monoclinic FeGa₂In (P2₁/c) / hybrid DFT (HSE06) / calculated band gap 0.82 eV
tetragonal Au₂CuTe₄V (P4̄2m), temperature: 600, bands: hse06, carriers: holes, doping: 19 / strained cells' levels (r²SCAN, without spin-orbit coupling) / holes' deformation potential 1.2 eV
orthorhombic AlF₅Fe (Cmcm), temperature: 300 / r²SCAN+U / share of the heat-carrying phonons' scattering that is by four-phonon collisions at 300 K by the Boltzmann equation in r2SCAN+U 19.5 % / free path beyond which half of the heat is carried at 300 K by the Boltzmann equation in r2SCAN+U 3.3 nm
cubic O₇Y₂Zr₂ (Fd3̄m) / DFT (r2SCAN) / formation energy -3.78 eV/atom [expt.: O7Y2Zr2 (Fm-3m): formation enthalpy = -985.18 kcal/mol, or -3.8838 eV/atom (298 K)]
monoclinic Cl₃Cu₅S₂ (C2) / DFT (r2SCAN) / shear modulus 15 GPa / Young's modulus 41 GPa
monoclinic AgCuSiTe₃ (Cc), temperature: 600, bands: hse06, carriers: electrons, doping: 19 / strained cells' stresses (r²SCAN) / longitudinal modulus, as AMSET was given it 78 GPa
tetragonal CuK₃O₂ (P4₁2₁2) / r²SCAN+U / shear modulus 13 GPa / Young's modulus 35 GPa
monoclinic HgO₄PdZn₂ (P2/m), temperature: 300 / Boltzmann equation in PET-MAD, on a structure that the potential relaxed and DFT didn't / share of the lattice thermal conductivity that is tunnelling between modes at 300 K by the Boltzmann equation in a learned potential 0.75 % / share of the heat-carrying phonons' scattering that is by four-phonon collisions at 300 K by the Boltzmann equation in a learned potential 9.9 % / free path beyond which half of the heat is carried at 300 K by the Boltzmann equation in a learned potential 34.8 nm / lattice thermal conductivity along a at 300 K by the Boltzmann equation in a learned potential 10.68 W/(m K) / lattice thermal conductivity along b at 300 K by the Boltzmann equation in a learned potential 23.77 W/(m K) / lattice thermal conductivity along c at 300 K by the Boltzmann equation in a learned potential 9.89 W/(m K)
orthorhombic GeO₂ (Pbca) / HSEsol / magnetic moment 0.00 μB/atom
orthorhombic B₂HfOsReTa₂ (Amm2), (1 0 6) surface / DFT (r2SCAN) / surface energy 3.08 J/m2
tetragonal Hg₆NaZn (I4̄2m) / r²SCAN+rVV10 / width of the hyperbolic range of photon energy 0.00 eV / chroma C* 2 / lightness L* 86 / redness a* 2 / yellowness b* 0.0 / least plasma energy over polarisations 4.44 eV
tetragonal Al₂Cr₃Ge₄ (I4/mmm) / DFT (r2SCAN) / formation energy 0.14 eV/atom
tetragonal GeS₄Y₅ (I4/m) / DFT-PBEsol / bulk modulus 94 GPa
CaEuB12O8N8 (C2) / hybrid DFT (HSE06) / formation energy -2.00 eV/atom
RbTiO(NO3)3 (P21) / r²SCAN+rVV10 (remark: without LO-TO splitting) / highest zone-center phonon 1619 cm-1
HfZrFe4 (F-43m) / DFT (r2SCAN) / formation energy -0.23 eV/atom